First-principles data

the reaction Rh(CO)2* → Rh(CO)* + CO* on Rh(100) by rev-vdW-DF2 (remark: this method puts whole depositions too far uphill) -> reaction energy with each species adsorbed separately 0.14 eV
HCl* → Cl* + H* elementary step on the (10-12) facet of NbSi2 (Si termination, 13.7 F/nm² precoverage), 1.53 nm² surface supercell by rev-vdW-DF2 (remark: not checked against measurements; the surface itself rearranges; may include a further rebuilding of the surface) -> reaction energy with each species adsorbed separately -0.90 eV
Si(111) whose top-layer Si atoms each carry one F, etch step (*Si)2SiF2 + Br(g) → (*Si)SiBrF2 + *Si• (Br• breaking the Si-Si back bond; once the site has reacted with 1 F2), surface unit cell of 1.15 nm² by r2SCAN+rVV10 (remark: not checked against measurements; an adsorbed atom starts beneath the surface; the path was followed in a higher electronic state; without the halogen atom's spin-orbit coupling) -> product energy with respect to the separated reactants -1.75 eV
Al(N(CH3)2)3I* → Al(N(CH3)2)3* + I* on the Al-terminated D0₂₃ ZrAl3(110) surface by RPBE//rev-vdW-DF2 (remark: this method puts whole depositions too far uphill) -> reaction energy with each species adsorbed separately -0.58 eV
H-covered Ge(001)-2×1, reaction SiCl4(g) + H* → SiCl3* + HCl(g) (exchange with a surface group; the two bonds swap partners) at a surface Ge atom, 2.56 nm² cell by RPBE//r2SCAN+rVV10 (remark: not checked against measurements) -> energy of the separated products relative to the separated reactants 0.69 eV
AlI* dissociation to Al* and I* on Al-terminated Ni2Al3(10-11) by RPBE//rev-vdW-DF2 (remark: this method puts whole depositions too far uphill) -> reaction energy with each species adsorbed separately -0.24 eV
vitreous Hf2Si2O5N2, reaction Si-N + HCl → Si-Cl + H-N of one molecule with one Si-N bond, at one 1.78 Å bond picked for a low product and as typical, with the attacked Si bonded to 3 O and 1 N, and the leaving N to 3 Si at angles of 116° and 120° to the bond by rev-vdW-DF2 on r2SCAN+rVV10 geometries (remark: the same calculation in r2SCAN+rVV10 missed its lab check on reaction energies; a learned potential made the glass; the search is unsure in glasses with a metal; the molecule falls apart with no barrier) -> energy of reaction from the separated gas molecule and glass, negative when energetically favored -0.91 eV
surface reaction Al(CH2CHCH2)I_ads → AlI_ads + CH2CHCH2_ads on NiAl(100), Al termination by RPBE//rev-vdW-DF2 (remark: this method puts whole depositions too far uphill) -> reaction energy with each species adsorbed separately -1.03 eV
MoO2Br(a) → MoO2(a) + Br(a) on the Si-terminated (110) face of Mo5Si3 by r2SCAN+rVV10//rev-vdW-DF2 (remark: this method puts whole depositions too far uphill) -> reaction energy with each species adsorbed separately 0.11 eV
CH2C(C)CC(ads) → CHC(C)CC(ads) + H(ads) on RuAl(110) with mixed Al/Ru termination by rev-vdW-DF2 (remark: not checked against measurements) -> reaction energy with each species adsorbed separately 0.63 eV
hydroxylated anatase TiO2(001) with 4.7×10¹⁴ cm⁻² terminal OH groups, reaction (O)2Ti(NMe2)2* + H2O → (O)2Ti(NMe2)(OH)* + HNMe2 (co-reactant's ligand exchange; following O-H* + Ti(NMe2)4 → O-Ti(NMe2)3* + HNMe2 and then O-H* + O-Ti(NMe2)3* → (O)2Ti(NMe2)2* + HNMe2; the grafted Ti is bonded to two O of the surface), surface cell area 1.28 nm² by rev-vdW-DF2//r2SCAN+rVV10 (remark: not checked against measurements; the starting fragment isn't quite the equation's) -> energy of the separated products relative to the separated reactants -0.23 eV, reaction energy from separated reactants to adsorbed products, before desorption -1.07 eV, E_des of the gaseous product 0.84 eV
reaction BH3* + F* → BH2* + HF* on Ir(211) precovered with 12.8 F per nm², 1.09 nm² surface supercell by optB88-vdW//rev-vdW-DF2 (remark: not checked against measurements; the layer rearranges into a higher form than its reference, and a lower one may exist; a bond is so stretched that an adsorbate may be little more than its pieces; an adsorbed state may be short-lived) -> reaction energy with each species adsorbed separately -0.68 eV
reaction AlI* → Al* + I* on Al-terminated Al3Ta(110) precovered with 17.2 Al per nm², 1.4 nm² surface supercell by rev-vdW-DF2 (remark: this method puts whole depositions too far uphill) -> reaction energy with each species adsorbed separately 0.09 eV
elementary step NH3* + O* → NH2* + OH* on Si/Ti-terminated Ti5Si3(0001) by RPBE//rev-vdW-DF2 (remark: not checked against measurements; the program warned about an electronic state; an adsorbed atom has sunk below the surface) -> reaction energy with each species adsorbed separately 0.69 eV
vitreous Nb2O5, reaction Nb-O + HF → Nb-F + H-O of one molecule with one Nb-O bond, breaking one 3.99 Å bond, chosen for its low saddle-point energy, between an attacked Nb with 6 O ligands and a leaving O linking 2 Nb at 55° and 167° to the bond by PBE0-D3(BJ) on r2SCAN+rVV10 geometries (remark: the same calculation in r2SCAN+rVV10 missed its lab check on reaction energies; a learned potential made the glass; other bonds change too; the search is unsure in glasses with a metal; the molecule falls apart with no barrier; the attacked bond doesn't fully break; counted from a lower form of the glass) -> energy of reaction from the separated gas molecule and glass, negative when energetically favored -1.35 eV
the reaction CoH(PF3)3* → Co(PF3)3* + H* on Co(0001) by RPBE//rev-vdW-DF2 (remark: this method puts whole depositions too far uphill; a bond is so stretched that an adsorbate may be little more than its pieces; a ligand is bound by another atom than usual) -> reaction energy with each species adsorbed separately 0.17 eV